{"formula": "amorphous InGaZnO4 of low density (5.24 g/cm³)", "case": "O atom (bonded to 2 Ga and 1 Zn at 1.81 to 1.92 Å), defect-free, quenched sample 5", "xc": "r2SCAN", "remark": "such values missed their lab check; a learned potential made the glass", "nuclear quadrupole coupling constant C_Q of ¹⁷O [MHz]": 5.61, "EFG tensor asymmetry": 0.57}
{"formula": "non-crystalline In–Ga–Zn oxide with [In]:[Ga]:[Zn] = 3:1:1", "case": "O atom (bonded to 3 In and 1 Zn; 2.94 Å from the defect) at interstitial H (charge -1; as H on metal; nearest metals Zn at 1.6 Å, Zn at 1.7 Å, In at 2.6 Å, In at 2.7 Å and In at 3.5 Å)", "xc": "LAK on r2SCAN geometries", "remark": "such values missed their lab check; a learned potential made the glass; usually not the lowest form at this charge; includes a lasting rearrangement of the glass", "nuclear quadrupole coupling constant C_Q of ¹⁷O [MHz]": 2.26}
{"formula": "non-crystalline In–Ga–Zn oxide with [In]:[Ga]:[Zn] = 1:3:2", "case": "O atom (bonded to 2 Ga and 1 Zn; 3.94 Å from the defect) at interstitial H (charge +1; as a hydroxyl; nearest metals Ga at 2.3 Å, Zn at 2.4 Å, Ga at 3.3 Å, Zn at 3.3 Å and Zn at 3.4 Å)", "xc": "LAK on r2SCAN geometries", "remark": "such values missed their lab check; a learned potential made the glass", "nuclear quadrupole coupling constant C_Q of ¹⁷O [MHz]": 5.22}
{"formula": "amorphous In-Zn oxide (In:Zn = 1:2)", "case": "O atom (bonded to 1 In and 3 Zn; 2.98 Å from the defect) at an O vacancy (charge 0; the missing O was bonded to 2 In and 2 Zn; nearest metals In at 2.0 Å, Zn at 2.0 Å, Zn at 2.1 Å, In at 2.4 Å and Zn at 3.4 Å)", "xc": "LAK on r2SCAN geometries", "remark": "such values missed their lab check; a learned potential made the glass; it may ionize in a larger cell; the sign means little, as η is near 1", "nuclear quadrupole coupling constant C_Q of ¹⁷O [MHz]": -1.80}
{"formula": "amorphous In-Ga-Zn oxide (In:Ga:Zn = 1:1:4)", "case": "O atom (bonded to 1 In and 3 Zn; 3.92 Å from the defect) at an O vacancy holding two H (charge +2; as one H on metal and a hydroxyl; the missing O was bonded to 1 Ga and 2 Zn; nearest metals Ga at 1.8 Å, Zn at 1.9 Å, Zn at 2.9 Å, Ga at 3.3 Å and Zn at 3.4 Å)", "xc": "HSE06 on r2SCAN geometries", "remark": "such values missed their lab check; a learned potential made the glass", "nuclear quadrupole coupling constant C_Q of ¹⁷O [MHz]": -3.11}
{"formula": "non-crystalline In–Ga–Zn oxide with [In]:[Ga]:[Zn] = 1:4:1", "case": "O atom (bonded to 2 Ga and 1 Zn; to 1 In, 1 Ga and 2 Zn without the defect; 3.48 Å from the defect) at an O vacancy (charge +2; the missing O was bonded to 1 In and 2 Ga; nearest metals Ga at 2.6 Å, In at 2.7 Å, Ga at 3.1 Å, Ga at 3.3 Å and Zn at 3.4 Å)", "xc": "LAK on r2SCAN geometries", "remark": "such values missed their lab check; a learned potential made the glass; includes a lasting rearrangement of the glass", "nuclear quadrupole coupling constant C_Q of ¹⁷O [MHz]": -5.46}
{"formula": "non-crystalline In–Ga–Zn oxide with [In]:[Ga]:[Zn] = 2:1:1", "case": "O atom (bonded to 2 In and 2 Ga; to 3 In and 1 Ga without the defect; 3.23 Å from the defect) at interstitial H (charge -1; as a hydroxyl; nearest metals Ga at 2.4 Å, Zn at 2.6 Å, Ga at 2.6 Å, Ga at 2.6 Å and In at 2.9 Å)", "xc": "HSE06 on r2SCAN geometries", "remark": "such values missed their lab check; a learned potential made the glass; the structure isn't a minimum in HSE06; metals trap two of the electrons, and in HSE06 such forms are almost never as stable as charge +1; includes a lasting rearrangement of the glass", "nuclear quadrupole coupling constant C_Q of ¹⁷O [MHz]": -3.15}
{"formula": "amorphous indium gallium oxide with an atomic In:Ga ratio of 3:1", "case": "O atom (bonded to 1 In and 2 Ga at 1.86 to 2.14 Å), defect-free, melt-quenched sample 3", "xc": "r2SCAN with semicore states", "remark": "such values missed their lab check; a learned potential made the glass", "nuclear quadrupole coupling constant C_Q of ¹⁷O [MHz]": 4.90}
{"formula": "amorphous In-Ga-Zn oxide (In:Ga:Zn = 3:1:2)", "case": "O atom (bonded to 2 In, 1 Ga and 1 Zn; 2.74 Å from the defect) at an O vacancy (charge 0; the missing O was bonded to 2 In and 1 Ga; nearest metals In at 1.5 Å, In at 1.6 Å, Ga at 2.9 Å, Ga at 3.1 Å and In at 3.4 Å)", "xc": "LAK on r2SCAN geometries", "remark": "such values missed their lab check; a learned potential made the glass; it may ionize in a larger cell; includes a lasting rearrangement of the glass", "nuclear quadrupole coupling constant C_Q of ¹⁷O [MHz]": 2.66}
{"formula": "amorphous indium zinc oxide with an atomic In:Zn ratio of 1:3", "case": "O atom (bonded to 2 In and 2 Zn; 3.43 Å from the defect) at interstitial H (charge +1; as a hydroxyl; nearest metals Zn at 2.5 Å, In at 2.6 Å, Zn at 2.6 Å, Zn at 2.6 Å and Zn at 2.6 Å)", "xc": "HSE06 on r2SCAN geometries", "remark": "such values missed their lab check; a learned potential made the glass", "nuclear quadrupole coupling constant C_Q of ¹⁷O [MHz]": 2.54}
{"formula": "amorphous In-Ga oxide (In:Ga = 1:5)", "case": "O atom (bonded to 2 In and 1 Ga; 3.58 Å from the defect) at an O vacancy holding one H (charge +1; as H on metal; the missing O was bonded to 1 In and 3 Ga; nearest metals Ga at 2.0 Å, In at 2.3 Å, Ga at 2.4 Å, Ga at 2.9 Å and In at 3.6 Å)", "xc": "r2SCAN", "remark": "such values missed their lab check; a learned potential made the glass", "nuclear quadrupole coupling constant C_Q of ¹⁷O [MHz]": 5.44, "EFG tensor asymmetry": 0.61}
{"formula": "amorphous In-Ga-Zn oxide (In:Ga:Zn = 4:1:1)", "case": "O atom (bonded to 2 In and 1 Zn; 3.02 Å from the defect) at interstitial H (charge -1; as H on metal; nearest metals In at 1.8 Å, Zn at 2.1 Å, In at 2.6 Å, Zn at 2.8 Å and In at 3.0 Å)", "xc": "r2SCAN", "remark": "such values missed their lab check; a learned potential made the glass; usually not the lowest form at this charge", "nuclear quadrupole coupling constant C_Q of ¹⁷O [MHz]": 5.33, "EFG tensor asymmetry": 0.18}
{"formula": "non-crystalline In–Ga–Zn oxide with [In]:[Ga]:[Zn] = 1:2:1", "case": "O atom (bonded to 3 Ga and 1 Zn at 1.84 to 2.31 Å), defect-free, melt-quenched sample 1", "xc": "LAK on r2SCAN geometries", "remark": "such values missed their lab check; a learned potential made the glass", "nuclear quadrupole coupling constant C_Q of ¹⁷O [MHz]": -3.17}
{"formula": "amorphous indium zinc oxide with an atomic In:Zn ratio of 1:1", "case": "O atom (bonded to 1 In and 3 Zn; 3.02 Å from the defect) at interstitial H (charge -1; as a hydroxyl; nearest metals Zn at 2.5 Å, In at 2.6 Å, In at 2.7 Å, Zn at 2.8 Å and In at 2.8 Å)", "xc": "LAK on r2SCAN geometries", "remark": "such values missed their lab check; a learned potential made the glass; it may ionize in a larger cell; metals trap two of the electrons, and in HSE06 such forms are almost never as stable as charge +1; includes a lasting rearrangement of the glass; the sign means little, as η is near 1", "nuclear quadrupole coupling constant C_Q of ¹⁷O [MHz]": -1.75}
{"formula": "In2O3 with an amorphous structure", "case": "O atom (bonded to 4 In; 2.60 Å from the defect) at interstitial H (charge +1; as a hydroxyl; nearest metals In at 2.5 Å, In at 2.6 Å, In at 2.9 Å, In at 3.1 Å and In at 3.3 Å)", "xc": "HSE06 on r2SCAN geometries", "remark": "such values missed their lab check; a learned potential made the glass; the structure isn't a minimum in HSE06", "nuclear quadrupole coupling constant C_Q of ¹⁷O [MHz]": -2.51}
{"formula": "amorphous Ga-Zn oxide (Ga:Zn = 5:1)", "case": "O atom (bonded to 2 Ga and 1 Zn; 3.90 Å from the defect) at interstitial H (charge -1; as H on metal; nearest metals Ga at 1.5 Å, Ga at 2.0 Å, Ga at 3.2 Å, Zn at 3.3 Å and Ga at 3.6 Å)", "xc": "HSE06 on r2SCAN geometries", "remark": "such values missed their lab check; a learned potential made the glass; usually not the lowest form at this charge; includes a lasting rearrangement of the glass", "nuclear quadrupole coupling constant C_Q of ¹⁷O [MHz]": 4.67}